At the rev-vdW-DF2 level, a neutral germanium-on-tellurium antisite (Ge_Te) (site 8 of 8) in triclinic Bi3Ge2SbTe8 (No. 1) (28-atom cell, from the pure elements) (remark: doubtful: it includes the strain energy of another functional's geometry) shows a defect formation energy of 1.83 eV.